{"compound": "a free-standing (100) film of 6 cation layers cut from monoclinic (P21/c) ZrO2", "system": "with 3 H2O taken up on each face per 28 Å² cell", "method": "one-shot HSE06 on r2SCAN+rVV10 orbitals and geometries", "remark": "not checked against measurements; some molecules are loosely bound and turn easily; sensitive to the arrangement of H; the k-mesh can miss a band edge", "VBM depth below the mean vacuum level of the two faces [eV]": 7.29, "mean of the top- and bottom-surface EAs [eV]": 1.80, "calculated Eg (counting any surface states) [eV]": 5.49}
{"compound": "a free-standing (111) film of 3 cation layers cut from polar orthorhombic (Pca21) HfO2", "system": "polar axis c, in-plane lattice relaxed, with areas as cut, bare", "method": "r2SCAN+rVV10", "remark": "the same calculation in HSE06 missed its lab check; the k-mesh can miss a band edge", "IE from the bulk valence band edge (P⁺ face) [eV]": 6.68, "ionisation energy I from bulk Ev at the surface with negative bound charge [eV]": 8.06}
{"compound": "unsupported (001) nanosheet comprising 4 cationic layers of t-Hf0.5Zr0.5O2 (P42/nmc)", "system": "indexed on a 3.6 × 3.6 × 5.2 Å cell, Hf and Zr in alternate planes, with 2 H2O taken up on each face per 26 Å² cell", "method": "HSE06 on r2SCAN+rVV10 geometries", "remark": "this method missed its lab check; it may have no barrier to the lower form; sensitive to the arrangement of H; only metastable; the k-mesh can miss a band edge", "E_vac − E_VBM(bulk) on the side with the higher vacuum level [eV]": 6.72, "ionization energy from the bulk VBM at the surface with the lower vacuum level [eV]": 6.13}